Calculated properties

[rigid-ion Morse (force field)] Mg2SiO4 (Fd-3m), +1% uniaxial strain along [001]: strain energy = 0.661 meV atom⁻¹, σ (uniaxial, tension positive) = 2.168 GPa